First-principles data

## SiCl3OCH(CH3)2 on the silicon-terminated (021) surface of C49-phase TiSi2 (lattice parameters a < c < b)
optB88-vdW//rev-vdW-DF2 results
remark: the same calculation in rev-vdW-DF2 missed its lab check on binding energies
harmonic Gibbs free energy of adsorption at 10 Pa and 200 °C: 0.61 eV
harmonic Gibbs free energy of adsorption at 10 Pa and 300 °C: 0.87 eV
harmonic Gibbs free energy of adsorption at 10 Pa and 400 °C: 1.12 eV

## Si2H6 adsorbed on Mo(321)
optB88-vdW//rev-vdW-DF2 results
remark: the same calculation in rev-vdW-DF2 missed its lab check on binding energies; some starts fell apart, so it may be short-lived
harmonic Gibbs free energy of adsorption at 10 Pa and 200 °C: -1.36 eV
harmonic Gibbs free energy of adsorption at 10 Pa and 300 °C: -1.10 eV
harmonic Gibbs free energy of adsorption at 10 Pa and 400 °C: -0.85 eV